* baryte (barium sulphate), (001)-oriented surface, O termination above O and Ba: r²SCAN outward displacement of the outermost O atoms relative to the slab centre -0.03 Å
* monoclinic Ni<sub>2</sub>Co<sub>3</sub>Fe<sub>2</sub> [C2/m], (001)-oriented surface, Co termination above Ni: r²SCAN outward displacement of the outermost Co atoms relative to the slab centre -0.15 Å
* Cu3Au-type Ir<sub>3</sub>Nb, (111)-oriented surface, Ir3Nb termination above Ir3Nb: r²SCAN outward displacement of the outermost Nb atoms relative to the slab centre -0.07 Å, outward displacement of the outermost Ir atoms relative to the slab centre -0.07 Å
* orthorhombic dicobalt germanide [Pnma], (001)-oriented surface, Co termination above Ge: r²SCAN outward displacement of the outermost Co atoms relative to the slab centre -0.18 Å
* TbZn3 [Pnma], (100) surface, ending in TbZn over Zn: r²SCAN outward displacement of the outermost Zn atoms relative to the slab centre -0.12 Å, outward displacement of the outermost Tb atoms relative to the slab centre -0.18 Å
* tetragonal VMg<sub>4</sub>O<sub>5</sub> [I4/m], (110)-oriented surface, MgO termination above MgO and VO: r2SCAN+U outward displacement of the outermost Mg atoms relative to the slab centre -0.08 Å, outward displacement of the outermost O atoms relative to the slab centre -0.01 Å
* Ti2Co3Ga [P-3m1], (11-20) surface, ending in Ti2Co3Ga over Ti2Co3Ga: r²SCAN outward displacement of the outermost Co atoms relative to the slab centre -0.11 Å, outward displacement of the outermost Ga atoms relative to the slab centre 0.02 Å
* monoclinic BiTe<sub>2</sub> [C2/m], (201)-oriented surface, Te termination above Te and 2 Te: r2SCAN+rVV10 outward displacement of the outermost Te atoms relative to the slab centre -0.16 Å